DFT results

ThAu2Sn [Fm-3m, cubic] was studied in Meep, on r2SCAN, where its contrast for dense lines and spaces on the mask equals 95.0 % and its mask-induced best-focus difference between two pitches equals 7.6 nm.

Bi4As3Te [Pm, monoclinic] was studied in Meep, on r2SCAN, where its contrast for dense lines and spaces on the mask equals 94.1 % and its mask-induced best-focus difference between two pitches equals 13.3 nm.

A15 Mo3Ge [Pm-3n, cubic] was studied in Meep, on r2SCAN, where its contrast for dense lines and spaces on the mask equals 93.6 % and its mask-induced best-focus difference between two pitches equals 6.9 nm.

ordered MoGe0.5Si0.5 [P-6m2, hexagonal] was studied in Meep, on r2SCAN, where its contrast for dense lines and spaces on the mask equals 96.7 % and its mask-induced best-focus difference between two pitches equals 5.2 nm.

NbNiB [Pnma] was studied in Meep, on r2SCAN, where its contrast for dense lines and spaces on the mask equals 93.1 % and its mask-induced best-focus difference between two pitches equals 7.3 nm.

LiIr2SnSi2 [P63/mmc] was studied in Meep, on r2SCAN, where its contrast for dense lines and spaces on the mask equals 97.1 % and its mask-induced best-focus difference between two pitches equals 5.2 nm.

Within Meep, on r2SCAN, BiPtO [P4/nmm, tetragonal] is found to have a contrast for dense lines and spaces on the mask of 95.2 % and a mask-induced best-focus difference between two pitches of 7.4 nm.

Within Meep, on r2SCAN, BaOs2Si2 [Pnma] is found to have a contrast for dense lines and spaces on the mask of 97.1 % and a mask-induced best-focus difference between two pitches of 6.1 nm.

Within Meep, on r2SCAN, MnOsAl3 [I4mm, tetragonal] is found to have a contrast for dense lines and spaces on the mask of 95.2 % and a mask-induced best-focus difference between two pitches of 5.2 nm.

Within Meep, on r2SCAN, MoReSi2 [P21] is found to have a contrast for dense lines and spaces on the mask of 97.8 % and a mask-induced best-focus difference between two pitches of 6.3 nm.

Within Meep, on r2SCAN+rVV10, W4Al3B4 [Immm, orthorhombic] is found to have a contrast for dense lines and spaces on the mask of 92.7 % and a mask-induced best-focus difference between two pitches of 6.6 nm.

L10 MnIr was studied in Meep, on r2SCAN, where its contrast for dense lines and spaces on the mask equals 92.8 % and its mask-induced best-focus difference between two pitches equals 12.8 nm.

Ta3WNi4B4 [Pm, monoclinic] was studied in Meep, on r2SCAN, where its contrast for dense lines and spaces on the mask equals 95.8 % and its mask-induced best-focus difference between two pitches equals 5.4 nm.

Ga5Se8 [F-43m, cubic] was studied in Meep, on r2SCAN+rVV10, where its contrast for dense lines and spaces on the mask equals 95.6 % and its mask-induced best-focus difference between two pitches equals 5.6 nm.

Within Meep, on r2SCAN, NiAs-type IrSn [P63/mmc] is found to have a contrast for dense lines and spaces on the mask of 93.1 % and a mask-induced best-focus difference between two pitches of 8.4 nm.

ThSnS [P4/nmm, tetragonal] was studied in Meep, on r2SCAN+rVV10, where its contrast for dense lines and spaces on the mask equals 95.1 % and its mask-induced best-focus difference between two pitches equals 6.3 nm.